Within hybrid DFT (HSE06), a tin atom occupying an aluminum lattice site (Sn_Al) in ordered AlSb0.125As0.875 (F-43m, No. 216) (an ordered alloy, on the 16e site with 4 As neighbours at a mean 2.48 Å, with the pure elements as reservoirs) (remark: not checked against measurements) is found to have a midgap formation energy of 1.21 eV, a lowest-formation-energy charge state at midgap of 1 e, a ΔEf(q = +1) with the Fermi energy at the VBM of 0.38 eV and a ΔEf(q = 0) with the Fermi energy at the VBM of 2.00 eV.
Within r2SCAN with HSE06 band edges, a bismuth atom occupying a boron lattice site (Bi_B) in c-boron nitride (with the pure elements as reservoirs) (remark: not converged with the cell's size; not checked against measurements) is found to have a midgap formation energy of 17.26 eV and a lowest-formation-energy charge state at midgap of 1 e.
A platinum atom occupying a magnesium lattice site (Pt_Mg) in ordered Mg0.25Zn0.75Se (P-43m, No. 215) (an ordered alloy, with the pure elements as reservoirs) was studied in hybrid DFT (HSE06) (remark: a hybrid suits this metal reservoir poorly; not checked against measurements), where its midgap formation energy equals 3.80 eV, its lowest-formation-energy charge state at midgap equals 0.00 e, its ΔEf(q = +1) with the Fermi energy at the VBM equals 2.99 eV, its ΔEf(q = 0) with the Fermi energy at the VBM equals 3.80 eV, its ΔEf(q = -1) with the Fermi energy at the VBM equals 5.58 eV and its ΔEf(q = -2) with the Fermi energy at the VBM equals 8.11 eV.
A cadmium atom occupying an antimony lattice site (Cd_Sb) in orthorhombic antimony selenide (on the 4c site with 6 Se neighbours at a mean 2.95 Å, with the pure elements as reservoirs) was studied in r2SCAN+rVV10 with HSE06 band edges (remark: not checked against measurements), where its midgap formation energy equals -0.40 eV and its lowest-formation-energy charge state at midgap equals -1 e.
A tin atom occupying an aluminum lattice site (Sn_Al) in ordered AlSb0.5As0.5 (P-4m2, No. 115) (an ordered alloy, with the pure elements as reservoirs) was studied in hybrid DFT (HSE06) (remark: not checked against measurements), where its midgap formation energy equals 0.99 eV, its lowest-formation-energy charge state at midgap equals 1 e and its ΔEf(q = +1) with the Fermi energy at the VBM equals 0.32 eV.
Within rev-vdW-DF2 with HSE06 band edges, interstitial K in In3AlAs4 (P-43m) (an ordered alloy, with the pure elements as reservoirs) (remark: a lower state may be missing; not checked against measurements) is found to have a midgap formation energy of 0.95 eV and a lowest-formation-energy charge state at midgap of 1 e.
Within hybrid DFT (HSE06), a bismuth atom occupying a molybdenum lattice site (Bi_Mo) in 3R-molybdenum disulfide (R3m, No. 160) (with the pure elements as reservoirs) (remark: a hybrid suits this metal reservoir poorly; not checked against measurements) is found to have a midgap formation energy of 6.43 eV, a lowest-formation-energy charge state at midgap of -1 e, a ΔEf(q = 0) with the Fermi energy at the VBM of 6.91 eV, a ΔEf(q = -1) with the Fermi energy at the VBM of 7.08 eV and a ΔEf(q = -2) with the Fermi energy at the VBM of 8.16 eV.
Interstitial Li in zinc-blende CdS (F-43m) (with the pure elements as reservoirs) was studied in rev-vdW-DF2 with HSE06 band edges (remark: a lower state may be missing; not checked against measurements), where its midgap formation energy equals -1.73 eV and its lowest-formation-energy charge state at midgap equals 1 e.